Computed values

Within r²SCAN, CoAsS (space group Pmn2_1, No. 31) (remark: without spin-orbit coupling) is found to have a computed E_gap of 0.07 eV. As measured, CoAsS (cobaltite, Pca21) has a band gap of 0.75 eV (298 K).
ScHBr2 (space group P6_3/mmc, No. 194) was studied in r²SCAN, where its V/N equals 20.3 Å³ per atom.
A (210) slab of tantalum iron phosphide (TaFeP) (space group Pnma, No. 62) (nonmagnetic calculation) was studied in r²SCAN, where its E_vac − EF equals 4.37 eV.
Gd2Ni8P (space group Amm2) was studied in r²SCAN (remark: the magnetic order is undecided), where its maximum local moment m_max equals 7.05 μB, its saturation magnetization equals 0.99 T and its Fermi-level spin polarization magnitude equals 26 %.
Within r2SCAN+rVV10, a (001) slab of indium gallium nitride (InGaN2) (space group I-42d, No. 122) (remark: may be polar) is found to have an E_surf of 2.50 J/m².
Within r²SCAN, CoOs3 intermetallic (space group P-6m2, No. 187) is found to have a V/N of 13.4 Å³ per atom.
Mn2Pd3 intermetallic (space group I4/mmm, No. 139) was studied in r²SCAN, where its V/N equals 14.8 Å³ per atom.
Within r²SCAN, yttrium molybdenum carbide (YMoC2) (space group Pnma, No. 62) is found to have a bulk elastic modulus of 205 GPa.
barium strontium oxide (BaSrO2) (space group R-3m, No. 166) was studied in r²SCAN, where its computed E_gap equals 2.94 eV.
Within r2SCAN+rVV10, Hg3ZnS4 (space group P-43m) is found to have a shear modulus μ of 17 GPa and a Young's modulus (Y) of 46 GPa.
Within r²SCAN, the (111) surface of ThHg2Sn (space group P4/mmm) is found to have an E_surf of 0.79 J/m².
Within diffusion Monte Carlo on cohesion (with LDA's fixed nodes), Si3As4 (space group P-43m, No. 215) is found to have a diffusion Monte Carlo cohesive energy of 3.66 eV/atom.
A (001) slab of HgInAsSe (space group P-4m2, No. 115) was studied in r2SCAN+rVV10, where its VBM depth below vacuum equals 4.73 eV.
Within r²SCAN, cadmium manganese sulfide (CdMnS2) (space group P3m1, No. 156) is found to have a mass per unit volume of 4.10 g/cc, an energy relative to competing phases of 19 meV per atom and a cohesive energy of the solid of 3.50 eV/atom.
chalcopyrite ZnGeP2 (space group I-42d) was studied in r²SCAN, where its shear modulus μ equals 55 GPa and its Young's modulus (Y) equals 136 GPa.
Ba3Ca2Si2N6 (space group C2/c, No. 15) was studied in r2SCAN+rVV10, where its bulk elastic modulus equals 87 GPa.
Within r²SCAN, manganese arsenide (Mn3As2) (space group C2/m, No. 12) (remark: the magnetic order is undecided) is found to have a net magnetization of 0.00 μ_B/atom.
Within HSE06, praseodymium indium telluride (PrInTe2) (space group R-3m, No. 166) (remark: 4f levels left out) is found to have a computed E_gap of 0.14 eV.
β-VTeO4 was studied in r2SCAN+U, where its shear modulus μ equals 30 GPa and its Young's modulus (Y) equals 71 GPa.
fingerite (Cu11V6O26) was studied in r2SCAN+U, where its bulk elastic modulus equals 82 GPa.
Within r2SCAN+rVV10, CsSe4 (space group P21/c) is found to have a shear modulus μ of 9 GPa and a Young's modulus (Y) of 23 GPa.
Within r2SCAN+U, scandium vanadium oxide (Sc2V2O7) (space group C2/m, No. 12) is found to have a net magnetization of 0.18 μ_B/atom.
Within r²SCAN, strontium rhenium oxide (SrReO4) (space group I4_1/a, No. 88) is found to have a net magnetization of 0.00 μ_B/atom.
Within r²SCAN, Li2Si (space group R-3m) is found to have a V/N of 16.8 Å³ per atom.